Sr$_{4}$TeSe$_{3}$ (No. 166); r2SCAN+D4; calculated lowest direct bandgap: 2.735 eV